DFT results

1. Ga7AlAs8 [F-43m], Nb on Ga's site, an ordered alloy, on the 4a site with 4 As neighbours at a mean 2.46 Å: r2SCAN with HSE06 band edges zero phonon line (electron capture at charge +1) 1.13 eV, relaxation energy (electron capture at charge +1) 0.10 eV, mean phonon energy (electron capture at charge +1) 24 meV, lower bound on the Huang Rhys factor (electron capture at charge +1) 4.2, classical barrier to nonradiative capture (electron capture at charge +1) 2.56 eV, emission width at 300 K (electron capture at charge +1) 0.18 eV
2. rhombohedral LaAlO3, Gd on the Al site: DD-RSH-CAM zero phonon line (electron capture at charge +1) 5.22 eV, relaxation energy (electron capture at charge +1) 1.56 eV, mean phonon energy (electron capture at charge +1) 64 meV, lower bound on the Huang Rhys factor (electron capture at charge +1) 24.4, classical barrier to nonradiative capture (electron capture at charge +1) 2.15 eV, emission peak if radiative (electron capture at charge +1) 3.66 eV
3. stibnite Sb2S3 [Pnma], Ga on the Sb site, at the 4c position, 5 × S at ⟨d⟩ = 2.70 Å: r2SCAN+rVV10 with HSE06 band edges (remark: a lower state may be missing) zero phonon line (hole capture at charge -2) 1.35 eV, relaxation energy (hole capture at charge -2) 0.69 eV, mean phonon energy (hole capture at charge -2) 17 meV, lower bound on the Huang Rhys factor (hole capture at charge -2) 39.4, classical barrier to nonradiative capture (hole capture at charge -2) 0.16 eV, emission width at 300 K (hole capture at charge -2) 0.45 eV